Computed values

* polar orthorhombic (Pca21) Hf0.5Zr0.5O2 with Gd on 3.12% of the cation sites and Ta on 3.12% of the cation sites, stress-free, one quasi-random Hf15Zr15GdTaO64 cell, single domain, axis 1 the long one and 3 along the polarization as counted from fluorite: r2SCAN+rVV10 (remark: not checked against measurements) piezoelectric tensor component d33 -2.5 pm/V, piezoelectric tensor component d31 -2.9 pm/V, piezoelectric tensor component d32 -2.3 pm/V, piezoelectric tensor component d15 -2.8 pm/V, piezoelectric tensor component d24 7.6 pm/V, clamped-film piezoelectric coefficient d33,f along c -4.18 pm/V
* amorphous SiO₂ with a methylated surface, used as a model of SiOCH, having 2.8 Si-CH₃ and 1.4 OH per square nanometer, (ethylcyclopentadienyl)(pyrrolyl)ruthenium adsorbed on a full inhibitor layer of bis(dimethylamino)dimethylsilane (bound by SiMe2(NMe2)2 + H* → SiC4H12N* + C2H7N; 0.7 per nm²), 1.45 nm² cell: ωB97M-V//r2SCAN+rVV10 (remark: not checked against measurements; one patch of a glass that a learned potential made; the slab may have a lower form) adsorption energy for molecular (undissociated) adsorption, negative if favourable -0.79 eV
* pair of neutral S and Bi atoms in vacuum, lowest electronic state found, relative to the separate atoms: scalar-relativistic Hartree-Fock (remark: not checked against measurements; lacks spin-orbit coupling, which matters here) energy relative to the separated atoms at R = 1 Å 169.0 eV, energy relative to the separated atoms at R = 1.1 Å 113.4 eV, energy relative to the separated atoms at R = 1.2 Å 77.04 eV, energy relative to the separated atoms at R = 1.3 Å 52.29 eV, energy relative to the separated atoms at R = 1.4 Å 35.02 eV, energy relative to the separated atoms at R = 1.5 Å 22.90 eV
* amorphous WO3 with 4.1 OH per nm² (a model of tungsten's native oxide), reaction MoCl5 → MoCl4* + Cl* at a full inhibitor layer of (dimethylamino)trimethylsilane (bound by SiMe3(NMe2) + H* → SiC3H9* + C2H7N; 2.7 per nm²), less one molecule per cell,, 1.46 nm² cell, gas at 10 Pa: transition-state theory on rev-vdW-DF2//r2SCAN+rVV10 (remark: not checked against measurements; from a constrained structure, not a true saddle; one patch of a glass that a learned potential made; the product can fall back, so it assumes a further step that takes 1 s; with estimated vibrations) base-10 logarithm of the per-site net rate in s⁻¹ at 250 °C, assuming no competing reactions -6.9, base-10 logarithm of the per-site net rate in s⁻¹ at 400 °C, assuming no competing reactions -8.3, base-10 logarithm of the per-site net rate in s⁻¹ at 550 °C, assuming no competing reactions -9.2
* amorphous InGaZnO4, O atom (bonded to 2 In and 2 Ga at 1.87 to 2.45 Å), defect-free, quenched sample 4: LAK on r2SCAN geometries (remark: such values missed their lab check; a learned potential made the glass; the sign means little, as η is near 1) electric quadrupole coupling constant C_Q of the O-17 nucleus 2.19 MHz
* reaction Mo(C6H6)2* → Mo(cyclo[CCHCHCHCHCH])(C6H6)* + H* on Mo(110) precovered with 11.4 O per nm², 1.75 nm² cell: RPBE//rev-vdW-DF2 (remark: this method puts whole depositions too far uphill; includes a transfer of charge that depends on the cell, and is probably overstated; the layer rearranges into a higher form than its reference, and a lower one may exist; the layer has a lower arrangement that the search missed) ΔE of reaction with adsorbates at infinite separation 0.66 eV
* Au on Al(111) in pseudomorphic registry, 2 monolayers: r2SCAN+rVV10 workfunction 5.31 eV, minimum interatomic distance between the first monolayer and substrate Al 2.69 Å, size of the outermost atomic layer's Hirshfeld spin moment, per atom 0.00 μB, first moment of the top layer's d-projected DOS relative to E_F -3.77 eV
* SiH₂Cl₂* → SiHCl₂* + H* on Rh(211): harmonic transition-state theory on RPBE//rev-vdW-DF2 (remark: it probably has a faster way to split; the saddle is mainly another motion than the bond's breaking; further bonds break past the saddle) log10(k_rev/s⁻¹) at 300 °C, per site at unit coverages -4.5, log10 γ at 300 °C, γ = reaction probability per gas-surface collision -6.8